Computed values

Calculations on SrMgSi4O10 (P4/ncc) with HSE yield a calculated least direct gap of 6.29 eV and a calculated band gap with spin-orbit coupling of 6.29 eV.
With r2SCAN+U, we obtain for TiLiP<sub>2</sub>O<sub>7</sub> (P2<sub>1</sub>) a density of 2.83 g/cm³ and an energy above competing phases of -5 meV/atom.
Calculations on Ir<sub>3</sub>Sb<sub>2</sub>Te<sub>9</sub> (Cmcm) with r²SCAN yield a density of 7.71 g/cm³, a cohesive energy of 3.54 eV/atom and a states at Fermi level of 0.349 per eV per atom.
With r²SCAN, we obtain for MoO<sub>2</sub> (Pnma) a shear modulus of 126 GPa and a Young's modulus of 316 GPa.
Calculations on the (110) surface of CdGa2SiAs4 (I-42m) with r2SCAN+rVV10 yield a surface energy of 0.81 J/m2.
With r2SCAN+rVV10, we obtain for TiSb<sub>2</sub> (C2/m) a shear modulus of 40 GPa and a Young's modulus of 104 GPa.
Calculations on a (213) slab of Pd<sub>2</sub>FeSc (I4/mmm) with r²SCAN yield a work function of 3.65 eV.
Calculations on MgO (I4/mcm) with r2SCAN0 yield an energy of formation of -2.25 eV/atom. Experiment gives MgO (periclase) a formation enthalpy of -143.81 kcal/mol (single crystal, 298.15 K, macrocrystal).
With r²SCAN, we obtain for AgPo (P6<sub>3</sub>/mmc) a calculated band gap of 0.00 eV.
With HSE06+D3, we obtain for Mo<sub>17</sub>SiS<sub>36</sub> (P-6m2) (remark: the magnetic order is undecided) a largest atomic moment of 0.29 μB and a magnetisation of 0.00 T.
With r2SCAN+U+rVV10, we obtain for ZnMo3F20 (P-1) an energy of formation of -2.51 eV/atom.
Calculations on a (100) slab of AlOsSb (Cmce) with r2SCAN+rVV10 yield a surface energy of 1.14 J/m2.
Calculations on Cu<sub>2</sub>Sr<sub>8</sub>Li<sub>2</sub>NaSi<sub>4</sub>Cl<sub>5</sub> (P2/m) with HSE yield a calculated band gap of 0.00 eV.
With HSE, we obtain for BiK<sub>2</sub>F<sub>7</sub> (P2<sub>1</sub>/c) a calculated band gap of 4.82 eV.
With r2SCAN+rVV10, we obtain for Zr<sub>2</sub>O<sub>2</sub>SeS (P4/nmm) a volume of 14.3 Å³/atom.
Calculations on La2InAsN2 (P63mc) with HSE yield an energy of formation of -1.04 eV/atom.
Calculations on a (11-20) slab of Zn<sub>2</sub>CuLuO<sub>4</sub> (P-3m1) with r²SCAN yield a surface energy of 1.13 J/m2.
With HSE06 with spin-orbit coupling, we obtain for BiKTe<sub>2</sub> (R-3m) a calculated band gap of 0.81 eV.
With r²SCAN, we obtain for a (10-12) slab of Pd<sub>3</sub>Y<sub>7</sub> (P6<sub>3</sub>mc) a surface energy of 1.05 J/m2.
With r²SCAN, we obtain for Ru<sub>4</sub>Pb<sub>3</sub>O<sub>13</sub> (Pmma) an energy of formation of -1.21 eV/atom.
Calculations on ZnSiN<sub>2</sub> (Pmc2<sub>1</sub>) with derived from a search for surface states (r2SCAN) yield a share of the crystal's semilocal gap that the face keeps of 78 %.
Calculations on CuZrGe (I4/mmm) with r²SCAN yield a net moment of 0.00 μB/atom.
Calculations on Mn<sub>2</sub>ScB<sub>4</sub> (Immm) with r²SCAN yield a net moment of 0.00 μB/atom.
Calculations on H in an interstitial position (H<sub>i</sub>) in CuPdY<sub>3</sub> (R3) with revTPSS (remark: in a cell of 15 atoms) yield a binding energy of one added H atom of 1.13 eV and a volume that one added H atom takes up of -0.1 Å³.